Computed values

Q: What does DFT-LDA give for intermetallic TiPd$_{2}$Zn in I4/mmm, #139?
A: The average DOS within approximately ±0.4 eV of the Fermi level is 0.726 states/eV per atom.